crystal; space group; case; functional; remark; isotropic part of the ²⁹Si hyperfine tensor [MHz]; axial component b of the ²⁹Si hyperfine tensor (A∥ = a + 2b) [MHz]
4H-SiC; P6_3mc; Mg–S complex (MgSi–SC), 4H polytype, charge +1, spin 1/2, on the quasi-cubic site of C and the quasi-cubic site of Si, about C1 symmetry, nucleus: Si with 4 C at 1.85 to 1.90 Å, 1.85 Å from the atom with the most spin; DD-PBE0 on HSE06 geometries; the isotropic part lacks core polarization; 21.6; -0.26
Si; -; Al–Au complex (AlSi–AuSi), charge 0, spin 1, about C3v symmetry, nucleus: Si with 4 Si at 2.35 to 2.36 Å, 5.94 Å from the atom with the most spin, mean of 6 alike; r2SCAN on HSE06 geometries; "the ground state is unsure; the isotropic part lacks core polarization"; -9.97; -2.21
β-Si3N4; P63/m; Cd on Si's site, charge -1, spin 1/2, about Cs symmetry, nucleus: Si with 4 N at 1.72 to 1.73 Å, 1.73 Å from the atom with the most spin, the higher in isotropic coupling's size of 2 such; r2SCAN on HSE06 geometries; the isotropic part lacks core polarization; 28.9; 0.11